Calculated properties

| Compound | System | Method | Remark | Adsorption energy ΔE_ads of the unreacted species (more negative = more strongly bound) [eV] | Reaction energy from separated reactants to separated products [eV] | ΔE_r for the most favorable site identified (isolated reactants → isolated products) [eV] | Reaction energy from separated reactants to adsorbed products [eV] | Desorption energy of the gas-phase product [eV] |
|---|---|---|---|---|---|---|---|---|
| α-cristobalite SiO2(101) with 4.9 single silanols per nm² | etch step (*O)ZrF3 + HF(g) → *OH + ZrF4(g) (HF breaking the last Zr-O back bond; once the site has reacted with 2 HF; Zr in place of the reacting Si atom; the site also has a dative bond to *OH), 1.63 nm² cell | HSE06-D3(BJ)//r2SCAN+rVV10 | not checked against measurements | -0.55 | 0.95 | 0.84 | -0.67 | 1.62 |